[r2SCAN] CoSi2/F/CoSi2 stack (fluorite (111) leads, both Si-terminated, 8.2 F atoms/nm²), listed from the bottom up, close-packed rows parallel, the two leads aligned (remark: an idealized interface; a lower structure may exist): Q_Bader/A of the F = -7.7 e/nm²
[r2SCAN] bcc Mo(110) / 7.1 F atoms per nm² / bcc W(110) junction, listed from the bottom up, strained by up to 0.3%, close-packed rows parallel (remark: an idealized interface): Q_Bader/A of the F = -5.2 e/nm²
[r2SCAN] hcp Ru(0001) / 7.3 F atoms per nm² / CsCl-type NiAl(110) junction, listed from the bottom up, matched at 13:7 surface cells, strained by up to 1.1%, close-packed rows parallel (remark: an idealized interface; a lower structure may exist): Q_Bader/A of the F = -7.1 e/nm²
[r2SCAN] F at 3.5 atoms per nm² sandwiched between hcp Ru(0001) leads, listed from the bottom up, close-packed rows parallel (remark: an idealized interface): Q_Bader/A of the F = -2.3 e/nm²
[r2SCAN] fcc Ir(111) junction with an F areal density of 12.1 × 10¹⁸ m⁻² between the two Ir leads, listed from the bottom up, close-packed rows parallel, the two leads twinned (remark: an idealized interface): Q_Bader/A of the F = -7.6 e/nm²
[r2SCAN] the MnP-type PtSi(010) / 7.5 F atoms per nm² / MnP-type PtSi(010) junction, listed from the bottom up, close-packed rows parallel (remark: an idealized interface): Q_Bader/A of the F = -6.7 e/nm²
[r2SCAN] FeB-structured TiSi(010) on both sides of 7.7 F atoms per square nanometre, listed from the bottom up, close-packed rows parallel (remark: an idealized interface): Q_Bader/A of the F = -6.1 e/nm²